Simulation summary

Calculations on a neutral Rh-on-Ir antisite defect in Ti-Ir-Rh compound Ti₂IrRh₉ (P4/mmm) (48 atoms per supercell, pure elements as reference) with hybrid DFT (HSE06) (remark: doubtful: it includes the strain energy of another functional's geometry) yield a formation energy of 0.0 eV.
With DFT-PBEsol, we obtain for the Y-Sc compound YSc₄ (C2/m) a density of states within about 0.4 eV of the Fermi level of 1.736 states/eV per atom.
Calculations on the (1 1 0) facet of C2 Hf4 N3 Zr1 (C2/m) (thickness t = 9.1 Å) with r²SCAN+rVV10+SOC yield a work function of 4.0 eV.
With r²SCAN+rVV10, we obtain for Fe substituting for Cu in chalcopyrite CuBSe2 (I-42d) (1 in 8) a net spin moment of the cell of 3 μB and a largest spin moment on one atom of 2.676 μB.
With hybrid DFT (HSE06), we obtain for the (112̄0) facet of Co-Ni-Sn compound CoNiSn₄ (R3̄m) (thickness t = 8.7 Å) (remark: doubtful) a density of states within about 0.2 eV of the Fermi level of 0.432 states/eV per atom.
With r²SCAN+SOC, we obtain for the (110) surface of Sc3Zr (P4/mmm) (6.8 Å film) a computed band gap of 0.0 eV.
Calculations on B2 Ba1 Na2 O6 Sr1 (Cm) with DFT-PBEsol yield an electron effective mass of 0.52 electron masses.
Calculations on Ca4La (R-3m) with PET-OMat-S (machine-learned potential) yield a volume of 41 Å³ per atom.
With DFT (LDA), we obtain for an In dopant on a Cd site (site 1 of 5) in Cd₅ZnS₆ (cadmium zinc sulfide) (Pm) (1/20 substitution) (remark: doubtful: it includes the strain energy of another functional's geometry) a substitution energy of 0.8 eV.
Calculations on TaNiB (tantalum nickel boride) (Cmcm) with DFT-PBEsol yield a volume of 11 Å³ per atom.
Calculations on CaCo2B2N (I4/mmm) with DFT-PBEsol yield a formation energy of -0.7 eV per atom.
Calculations on a Ga dopant on a B site in W₂B (tungsten boride) (I4/mcm) (1/8 substitution) with DFT (LDA) yield a substitution energy of 2.3 eV.